Calculated properties

Within SevenNet-l3i5 (machine-learned potential), BiScBa2O6 in P4/mmm is found to have a cell volume per atom of 15.5 Å^3/atom.

Mg2Mn6CN in P4/mmm was studied in PET-OMat-S (machine-learned potential), where its bulk modulus B0 equals 97 GPa.

NbTaLi2O6 in R3 ((0001) biaxial strain, ε = +2%) was studied in HSE06@PBE, where its computed Eg equals 5.39 eV.

Within DFT-PBE, ferroelectric lithium tantalate in R3c (remark: doubtful: the k-points may have missed a band edge, or a crossing of bands) is found to have an orientationally averaged effective hole mass (harmonic average) of 1.892 m_e.

Within MS2, Cd6SeSTe4 in C222 is found to have an electron effective mass m* of 0.08 m_e.

GeSi3 in P-4m2 (biaxially strained by +3.6% in the (100) plane, cell otherwise fixed) was studied in GFN1-xTB (tight binding), where its E_strain equals 30.41 meV per atom and its mean in-plane stress (negative in compression) equals 5.272 GPa.

CdNa6Br8 in Fm-3m was studied in DFT-PBEsol, where its νH equals 0.260, its longitudinal sound velocity vl (polycrystalline) equals 2.975 km/s, its polycrystalline transverse sound velocity equals 1.694 km/s and its Debye temperature (elastic) equals 185.6 K.

WNbSSe3 in P3m1 ((0001) biaxial strain, ε = -1%) was studied in PBE+D3(BJ), where its a-axis length equals 3.278 Å, its c-axis length equals 12.56 Å, its calculated density equals 7.753 g/cc, its average nearest-neighbor distance equals 2.516 Å, its shortest Se–X distance (X in the first shell) equals 2.544 Å and its longest center-to-vertex distance in the Se coordination polyhedron equals 2.569 Å.